Simulation summary

When the (010) surface of YGe2NbO6 (Amm2) (12.4 Å film) is calculated with GGA-PBEsol, the surface energy is 0.58 J/m².